{"compound": "cubic Hf-W-Cu compound HfWCu4", "space_group": "F-43m", "method": "GGA-PBEsol", "remark": "without LO-TO splitting", "highest Γ-point phonon frequency [cm-1]": 348}